Q: What does optB88-vdW//rev-vdW-DF2 give for the reaction Zr(CH3NCH2)(N(CH3)2)3* → Zr(N(CH3)2)3* + CH3NCH2* on Al-terminated D023-ZrAl3(110) (remark: the same calculation in rev-vdW-DF2 missed its lab check)?
A: The activation barrier relative to the adsorbed reactant is 0.93 eV.

Task: estimate the RPBE//rev-vdW-DF2 result for SiH₃N(CH₃)₂* ⟶ N(CH₃)₂* + SiH₃* on Ni/Si-terminated NiSi(111) with an iPr-amd areal density of 1.3 per nm² (1.54 nm² cell, iPr-amd: N,N'-diisopropylacetamidinate) (remark: an adsorbed state may be short-lived; only an estimate, as no saddle converged; the reactant is unbound in this method, so this means little).
Answer: activation barrier relative to the adsorbed reactant 0.21 eV

Task: estimate the rev-vdW-DF2 result for the Cl-loss step SiCl₂N(CH₃)₂* → SiClN(CH₃)₂* + Cl* on the ScSi(010) slab (Sc/Si-terminated, bulk cell edges c < a < b) (remark: this method missed its lab check; the saddle has no imaginary mode on a rigid slab).
Answer: activation barrier relative to the adsorbed reactant 0.00 eV

Q: What does rev-vdW-DF2 give for the surface reaction CH₃OH* → CH₃* + OH* on the (110) facet of Mo precovered with 2.3 acac nm⁻² (1.75 nm² cell, acac: acetylacetonate) (remark: this method missed its lab check on clean surfaces' barriers; the layer has a lower arrangement that the search missed; the barrier may be too low, as DFT didn't follow the whole path)?
A: The activation barrier relative to the adsorbed reactant is 1.18 eV and the saddle-point energy with respect to the gaseous reactant is 0.33 eV.

Q: What does r2SCAN+rVV10//rev-vdW-DF2 give for the reaction Hf(N(CH3)2)2(NH2)(Cp)* → Hf(N(CH3)2)2(Cp)* + NH2* on Hf/N-terminated HfN(100) (remark: the same calculation in rev-vdW-DF2 missed its lab check)?
A: The activation barrier relative to the adsorbed reactant is 0.95 eV.

Task: estimate the RPBE//rev-vdW-DF2 result for the conversion of adsorbed CpIr(cod) into adsorbed CpIr(cyclo[CCH₂CH₂CHCHCH₂CH₂CH]) plus adsorbed H on iridium (100) (cod: 1,5-cyclooctadiene).
Answer: activation barrier relative to the adsorbed reactant 1.08 eV and saddle-point energy with respect to the gaseous reactant 1.02 eV

Q: What does r2SCAN+rVV10//rev-vdW-DF2 give for the reaction SiH3N(CH3)2* → SiH2N(CH3)2* + H* on Si-terminated CoSi2(111) precovered with 3.4 acac per nm² (1.49 nm² cell, acac: acetylacetonate) (remark: the same calculation in rev-vdW-DF2 missed its lab check on clean surfaces' barriers; the surface itself rearranges; the layer rearranges into a lower form than its reference; an adsorbed state may be short-lived; it may split as it lands; the layer has a lower arrangement that the search missed; counts from the reactant's rearranged layer; the top may be too high, as its layer is in a higher form than the reactant's)?
A: The activation barrier relative to the adsorbed reactant is 1.52 eV.

Q: What does optB88-vdW//rev-vdW-DF2 give for conversion of the ring species cyclo[CH(SiH₃)CHCHCHCH]* to cyclo[CH(SiH₂)CHCHCHCH]* with release of H* onto Si/Ti-terminated Ti₅Si₃(0001) (remark: the same calculation in rev-vdW-DF2 missed its lab check; the program warned about an electronic state; it probably has a faster way to split)?
A: The activation barrier relative to the adsorbed reactant is 0.38 eV and the saddle-point energy with respect to the gaseous reactant is -2.20 eV.